Calculated properties

An O atom (bonded to 1 In and 3 Zn; 3.64 Å from the defect) at interstitial H (charge +1; as a hydroxyl; nearest metals Zn at 2.2 Å, Zn at 2.4 Å, Zn at 2.5 Å, Zn at 2.6 Å and Zn at 3.0 Å) in a-InZnO (In:Zn = 1:5) was studied in r²SCAN (remark: such values missed their lab check; a learned potential made the glass; includes a lasting rearrangement of the glass), where its ¹⁷O quadrupole coupling C_Q (eQV_zz/h) equals 2.92 MHz and its electric field gradient asymmetry parameter equals 0.60.

the S-decorated V_O near the interface between amorphous Al₂O₃ and the (2̄01) face of β-Ga₂O₃ (a-Al₂O₃ side of interface 1, d = 1.1 Å) was studied in HISS (remark: one site in one model; the passivant doesn't stay bonded at the defect; includes a wider rearrangement of the stack; its depth differs with its charge; the same calculation in HSE06 missed its lab check), where its E(+6/+4) − EV(β-Ga₂O₃) equals 2.60 eV.

Within optB86b-vdW, a sliding vdW homobilayer of GaSe (0° twist, initial stacking AbbA BccB, final stacking AbbA CaaC) (compressive normal stress of 8 GPa across the layers, letters run bottom to top, capital letters denote anions) (remark: not checked against measurements) is found to have a lattice constant a (taken from the isolated layer and kept fixed) of 3.773 angstrom, a change in the electrostatic potential rise from the vacuum below to the vacuum above of 123.7 mV, a switchable 2D polarisation (half the magnitude of the change in vertical dipole per unit area) of 0.548 pC/m, a C11 component of the monolayer's 2D stiffness tensor of 73.6 N/m and a C12 component of the monolayer's 2D stiffness tensor of 16.7 N/m.

Within PBEsol on r²SCAN+rVV10 geometries, an MFM capacitor at 0 V (ferroelectric: Pca21 Hf₀.₅Zr₀.₅O₂ (111), both electrodes: Rh (111)) (6 cation planes thick, ordered alloy, fcc Rh strained to fit the film, abrupt single-domain model, polarization counted from cubic fluorite, with 1/2 H added for each outermost cation at its top interface, polarized away from the top interface) (remark: not checked against measurements; includes any change in the interface's reconstruction) is found to have a change in total energy upon H addition to the stoichiometric interface, vs. H₂ at 0 K, uncorrected of -0.33 eV per H added.

The band of the Si-Si stretch of SiH2 bonded to two Si (mixed with the Si-Si stretch of SiH3 bonded to Si; one mode per cell) at the reacting site before the step Si2H5* → SiH* + SiH4(g) (at two bonded surface atoms (Si-Si2H5 and Si-H)) on otherwise H-covered Si(110) (1.3 nm² cell) was studied in r²SCAN+rVV10, where its bond length averaged over the stretching bonds equals 2.353 angstrom and its bond-projected interatomic force constant in Cartesian coordinates equals 8.2 eV/Å².

Within rev-vdW-DF2, a bilayer of H-WSeTe (Se-W-Te from the bottom) in AbA BaB stacking (site letters run upward through the stack, cations lowercase and anions uppercase) (remark: not checked against measurements) is found to have a theoretical E_gap of 0.84 eV.

N on O's site next to N on O's site in monoclinic HfO2 (P21/c) (on the O site with 3 Hf neighbours at a mean 2.08 Å and the O site with 3 Hf neighbours at a mean 2.08 Å, net spin 1 μB at charge +3 and 2 μB at charge +2, in a metastable form at charge +2) was studied in HSE06 + one-dimensional multiphonon theory (remark: it has rearranged away from the named sites; other routes probably dominate; such values missed their lab check badly, and real capture can be far faster), where its electron capture cross section by direct multiphonon emission at room temperature for the defect in charge state +3 equals 3.4e-23 cm², its electron capture cross section by direct multiphonon emission at 150 K for the defect in charge state +3 equals 4.4e-24 cm², its electron capture cross section by direct multiphonon emission at 450 K for the defect in charge state +3 equals 3.9e-22 cm², its Cn (300 K, direct multiphonon capture, defect charge q = +3 before capture) equals 3.2e-16 cm³/s and its Ea of the electron capture cross section around 300 K, defect initially in charge state +3 equals 0.13 eV.

The reaction O-Sn(NMe2)3* + H2O → O-Sn(NMe2)2(OH)* + HNMe2 (co-reactant's ligand exchange; following O-H* + Sn(NMe2)4 → O-Sn(NMe2)3* + HNMe2; the grafted Sn is bonded to one O and one OH of the surface) on hydroxylated wurtzite ZnO(0001), OH_br density = 5.6 nm⁻² (br = bridging) (in-plane supercell area 1.08 nm²) was studied in RPBE//r²SCAN+rVV10 (remark: r2SCAN+rVV10 missed its lab check on barriers; a higher saddle may lie on the way; the barrier may be largely the molecule's release from another site; the polar slab has an unscreened field), where its activation energy with respect to the adsorbed reactant equals 1.02 eV, its TS energy vs. separated reactants equals 0.40 eV and its activation energy of the reverse reaction starting from the adsorbed products equals 1.08 eV.

The band of the scissor of NH2 bonded to Si (2 modes per cell) at the reacting site after the step N-H* + Hf(NMe2)4 → N-Hf(NMe2)3* + HNMe2 on amorphous Si₃N₄ with 4.3 NH₂/nm² and 4.3 NH/nm² (1.2 nm² per periodic cell) was studied in r²SCAN+rVV10 (remark: such values missed their lab check in r2SCAN+rVV10; one small patch, and a learned potential made the glass; the product may have lower forms), where its lowest harmonic normal-mode frequency within the band equals 1537 cm⁻¹, its highest harmonic normal-mode frequency within the band equals 1564 cm⁻¹, its harmonic vibrational wavenumber for light polarised along the surface normal equals 1549 cm⁻¹ and its harmonic vibrational wavenumber for polarisation in the surface plane equals 1538 cm⁻¹.

the aqueous half-reaction [TiOF4]²⁻ + H2O + H⁺ + e⁻ ⇌ [TiF4(OH)(H2O)]²⁻ was studied in ωB97M-V/SMD//B3LYP-D4 with no outer waters (remark: this method missed its lab check; the method's mean absolute error on like measurements is 0.49 V), where its standard electrode potential vs SHE equals -0.62 V.

Within r²SCAN+rVV10, the etch step *WO + *F → WOF(g) (the W is an adatom, and takes F from the terrace) on W(110) with 0.9×10¹⁴ cm⁻² F adsorbed on the terrace (1.13 nm² slab cell) (remark: the saddle may be that of another motion) is found to have a Bader charge on the reacting W atom in the transition state of 0.52 e and a Bader charge on the reacting F atom in the transition state of -0.74 e.

Within GGA-PBEsol, polar orthorhombic (Pca21) ZrO₂ with La on 6.25% of the cation sites and compensating vacancies on 1.56% of the O sites ((001) thin film, in-plane biaxial strain +1%, one Zr₃₀La₂O₆₃ quasirandom supercell, homogeneous ferroelectric switching along the Pbcm path in which O²⁻ penetrates the cation planes) (remark: the same calculation in r2SCAN+rVV10 missed its lab check; real films switch at far lower fields) is found to have an intrinsic switching field from the maximum slope of the energy path, forward of 14.5 MV/cm and an Ec,int from the path's maximum slope, backward direction of 14.3 MV/cm.

The etch step (*O)2Si(OH)2 + HF(g) + NH3(g) → (*O)SiF(OH)2 + *OH + NH3(g) (HF breaking the Si-O back bond, with NH3 as the proton's relay) on OH-covered amorphous SiO₂ (4.1 nm⁻²) (Si site with initial Si–O bond lengths of 1.60, 1.63, 1.64 and 1.64 Å, cell area 1.45 nm²) was studied in r²SCAN+rVV10 (remark: a proton is already shared or passed in the adsorbed state; one patch of a glass that a learned potential made; one site of one small amorphous model; the surface is metastable, as it has a lower form), where its ZPVE correction to the pre-reaction co-adsorption energy of both molecules equals 0.16 eV.

a single Ru adatom on Co(0001) with a quarter monolayer of I was studied in RPBE (remark: the same calculation in r2SCAN+rVV10 missed its lab check on metal adatoms; the added element's arrangement is assumed), where its adatom adsorption energy E_ads (gas-phase atom as zero, negative if bound) equals -4.233 eV.

Within r²SCAN, one additional N atom incorporated in an amorphous Ti₃₅Si₂₂N₄₃ matrix (in one cell, at the most stable site, with nearby atoms Si 1.69, Ti 1.98, Ti 2.04, Ti 2.11 Å away) (remark: a learned potential made the glass) is found to have a lowest of the three local vibrational mode (LVM) frequencies of N in the frozen host of 465 cm⁻¹, a middle of the three N normal-mode frequencies in a rigid host of 523 cm⁻¹ and a ν_max of the three N modes (host fixed) of 857 cm⁻¹.

Within rev-vdW-DF2, an ordered monolayer of the amine C6H7N (R-NH2 → RNH2*, R = phenyl) on Ir(111) (clean surface) (molecular coverage 5.24 nm⁻², 2 per periodic cell) (remark: not checked against measurements) is found to have a bare-surface work function Φ0 of 5.79 eV.

the CH₃CCHC(CH₃)O* → CH₃CCHCCH₃* + O* step on the (101) face of Al/Cu-terminated θ-CuAl₂ was studied in r²SCAN+rVV10//rev-vdW-DF2 (remark: the same calculation in rev-vdW-DF2 missed its lab check; the surface itself rearranges), where its energy barrier for the surface reaction from the adsorbed initial state equals 0.79 eV.

Within r²SCAN, boundary diffusion of Ag in fcc Cu along the Σ11 (113)[11̄0] symmetric tilt boundary (remark: this method missed its lab check) is found to have an energy of the segregated solute minus that at its most stable site in bulk Cu of -0.25 eV.

Within r²SCAN on r²SCAN+rVV10 geometries, one He atom in amorphous TiSi2O6 (at one cell's lowest site, centred 2.76 Å from the nearest atom of the undisturbed glass, closest contact He to O 2.84 Å) (remark: not checked against measurements; a learned potential made the glass; bonds of the glass change; counted from a lower form of the glass) is found to have a solution energy (relative to the free gas, negative if bound) of 0.01 eV.

Within binary-encounter-Bethe (BEB) theory on Hartree-Fock orbitals with an ωB97M-V threshold, gaseous TeMe(OSiMe3) (name: methyl(trimethylsiloxo)tellurium) (remark: not checked against measurements) is found to have an electron impact energy at maximum σ_ion of 70 eV.

Within PBE0-D3(BJ) on r²SCAN+rVV10 geometries, the reaction Ge-Se + H2O → Ge-OH + H-Se of one molecule with one Ge-Se bond in glassy GeSe₂ (breaking one 2.41 Å bond, chosen for its low saddle-point energy, between an attacked Ge with 4 Se ligands and a leaving Se linking 2 Ge at an angle of 108°) (remark: the same calculation in r2SCAN+rVV10 missed its lab check on reaction energies; a learned potential made the glass) is found to have a ΔEr with respect to the isolated gas molecule and the empty glass host (exothermic if < 0) of 0.06 eV.

Within r²SCAN, an O atom (bonded to 2 In and 2 Ga; 3.35 Å from the defect) at interstitial H (charge -1; as a hydroxyl; nearest metals Ga at 2.6 Å, Ga at 2.6 Å, Ga at 2.8 Å, Ga at 2.8 Å and In at 3.0 Å) in a-InGaO (In:Ga = 1:5) (remark: not checked against measurements; a learned potential made the glass; the structure isn't a minimum in HSE06; metals trap two of the electrons, and in HSE06 such forms are almost never as stable as charge +1; includes a lasting rearrangement of the glass; without the cell's charged background, about 0.2 eV higher per unit of positive charge; with the core hole its sign may differ) is found to have an initial-state O 1s core-level binding energy shift relative to the O average in the defect-free film of -0.46 eV and a ΔEB(O 1s, initial state) with respect to the same site in the defect-free cell of 0.15 eV.

A Ga atom (neighbours O at 1.89, 1.90, 1.94, 1.98 and 2.08 Å; nearest metal Zn at 3.20 Å; 2.57 Å from the defect) at interstitial H (charge +1; as a hydroxyl; nearest metals Zn at 2.3 Å, Ga at 2.4 Å, Zn at 2.5 Å, Ga at 2.6 Å and Zn at 3.1 Å) in amorphous mixed oxide of indium, gallium and zinc in the atomic proportions 1:1:4 was studied in r²SCAN ΔSCF (remark: not checked against measurements; a learned potential made the glass; includes a lasting rearrangement of the glass; without the cell's charged background, about 0.2 eV higher per unit of positive charge), where its Ga 2p core-level binding energy shift relative to the Ga average in the defect-free film equals 0.49 eV.

Within r²SCAN, an O atom (bonded to 3 In; 3.17 Å from the defect) at two interstitial H from a split H2 (charge 0; as one H on metal and a hydroxyl; the metals nearest to either H are Zn at 1.6 Å, Zn at 1.7 Å, In at 2.6 Å, Zn at 2.6 Å and In at 2.6 Å) in a-InZnO (In:Zn = 2:1) (remark: not checked against measurements; a learned potential made the glass; with the core hole its sign may differ) is found to have an initial-state O 1s core-level binding energy shift relative to the O average in the defect-free film of -0.23 eV and a ΔEB(O 1s, initial state) with respect to the same site in the defect-free cell of -0.05 eV.